DFT results

Task: estimate the GLLB-SC result for Hf4Se5S3 in Pm.
Answer: hole effective mass (harmonic mean over directions) 0.337 m₀

Task: estimate the MACE-MPA-0 (machine-learned potential) result for Ta5VCrGa in Pmm2.
Answer: formation energy 0.0 eV/atom

Task: estimate the HSE12 result for BaNi2Si(10-10) surface in P6_3/mmc (film 13.9 angstroms in thickness).
Answer: WF 2.8 eV

Q: What does MACE-MPA-0 (machine-learned potential) give for Cu2NiAg3Al2 in Pm?
A: The mean atomic volume is 15 Å3/atom.

Task: estimate the HSE12s result for sodium trifluorocuprate in Pnma (remark: doubtful).
Answer: CBM effective mass 2.68 m₀

Measurements on Al2O3 (phase not stated) find a mean surface energy of 0.905 J/m² (polycrystal).
Q: What does rigid-ion Morse (force field) give for theta-aluminium oxide(001) surface in C2/m (film 10.9 angstroms in thickness)?
A: The γ_surf is 2.4 J m⁻².

Task: estimate the r2SCAN+rVV10 result for Ir substituting for Ca (10-fold site) in Ca3SiO in Imma (1 in 18).
Answer: substitution energy 4.2 eV

Q: What does HSE06+D3(BJ) give for a sheet of Pt2PdSe6 in P-31m (1-layer-thick film)?
A: The E_vac − E_VBM is 6.0 eV.

Q: What does r2SCAN meta-GGA give for a neutral hydrogen interstitial defect in Y3Al2 in P4/mbm (Al-rich limit, 30-atom supercell)?
A: The formation energy E_f is -1.0 eV.

Task: estimate the r2SCAN+rVV10 result for BaCuCrTe3(010) surface in P2_1/m (film 8.4 angstroms in thickness).
Answer: max. atomic spin moment m_s 3.438 Bohr magnetons

Task: estimate the BEEF-vdW result for a neutral vacancy on the tin sublattice in La2Ga2Sn in P4/mbm (vs. pure elements, 30 atoms/cell) (remark: doubtful: it includes the strain energy of another functional's geometry).
Answer: formation energy E_f 2.3 eV

Task: estimate the HSE06 hybrid DFT result for BaSI in C2/m (remark: doubtful).
Answer: CBM effective mass 0.72 m₀

Task: estimate the r2SCAN meta-GGA result for CdAlAsSe(11-20) surface in R3m (film 4.1 angstroms in thickness).
Answer: calculated electronic band gap 2.6 eV

Q: What does HSE06 hybrid DFT give for ordered Cd0.75Zn0.25S(11-20) surface in R3m (film 10.1 angstroms in thickness)?
A: The calculated lowest direct bandgap is 2.698 eV.

Q: What does r2SCAN+rVV10 give for La substituting for Ti (14-fold site) in Ti2Ni in Fd-3m (1 in 16)?
A: The near-Fermi-level density of states (DOS, window half-width ≈ 0.4 eV) is 1.350 states/eV per atom.

Task: estimate the r2SCAN meta-GGA result for a (100) film of BaPtGa3 (roughly 11 Å in thickness, outermost Ga sites occupied by In).
Answer: near-Fermi-level density of states (DOS, window half-width ≈ 0.2 eV) 0.522 states/eV per atom